Crystal  System  Functional  Near-Fermi-level density of states (DOS, window half-width ≈ 0.4 eV) [states/eV per atom]
Ta4AlC3 MAX phase  Ta-site Pd (Pd_{Ta}) (6-fold site), 12.5% Pd  TPSS  0.291